First-principles data

Task: estimate the ωB97M-V//r2SCAN+rVV10 result for the reaction [C4H9S]* + ZnEt2 → Et* + [C4H9S]ZnEt (ZnEt2 = diethylzinc) at a full inhibitor layer of butanethiol (bound by BuSH + OH* → C4H9S* + H2O; 3.3 per nm²) on amorphous HfO2 with 6.7 OH per nm² (1.19 nm² cell) (remark: not checked against measurements; from a constrained structure, not a true saddle; one patch of a glass that a learned potential made; the constraint may raise the top).
Answer: transition-state energy (relative to the separated reactants) -0.21 eV and activation barrier (from the adsorbed state) 0.57 eV

Task: estimate the rev-vdW-DF2//r2SCAN+rVV10 result for the reaction [C6H5N]H* + Ru(EtCp)(NC4H4) → [C6H5N]Ru(NC4H4)* + EtCpH (Ru(EtCp)(NC4H4) = (ethylcyclopentadienyl)(pyrrolyl)ruthenium) at a full inhibitor layer of aniline (bound by aniline → C6H6N* + ½ H2; 5.4 per nm²), less one molecule per cell, on bare Cu(111) slab (1.48 nm² cell) (remark: not checked against measurements; a lower path may exist; from a constrained structure, not a true saddle).
Answer: transition-state energy (relative to the separated reactants) 5.54 eV and activation barrier (from the adsorbed state) 6.07 eV